Calculated properties

- Hf(CH3NCH2)(N(CH3)2)3 adsorbed on Si-terminated HfSi(210) (axes b < c < a): r2SCAN+rVV10//rev-vdW-DF2 (remark: the same calculation in rev-vdW-DF2 missed its lab check) formation energy (against Hf(s), CH4(g), NH3(g) and H2(g)) 3.62 eV
- CH2 adsorbed on CO-precovered Mo(110) with 12.5 CO per nm², 1.12 nm² cell: optB88-vdW//rev-vdW-DF2 (remark: the same calculation in rev-vdW-DF2 missed its lab check on clean surfaces) formation energy (against CH4(g) and H2(g)) 1.20 eV, change in adsorption energy from the clean surface (positive if weaker) 0.90 eV
- near-interfacial O vacancy in the am-Al2O3/SnO(001) heterostructure, 6.1 Å into the amorphous Al2O3 from interface 2, at a site bonded to 3 Al, Fermi level at the VBM of SnO, against O2 molecules: HISS (remark: one site in one model; not converged with the cell's size; not checked against measurements) formation energy (charge 0) 6.26 eV
- atomic N adsorbed on Al/Co-terminated CoAl(110) precovered with 3.3 I per nm², 0.91 nm² cell: RPBE//rev-vdW-DF2 (remark: the same calculation in rev-vdW-DF2 missed its lab check on clean surfaces) formation energy (against NH3(g) and H2(g)) 0.74 eV, change in adsorption energy from the clean surface (positive if weaker) 0.13 eV